Calculated properties

DFT-PBEsol predicts that Mg₄Ni₃ (C2/m) has a formation enthalpy of 0.0 eV atom⁻¹.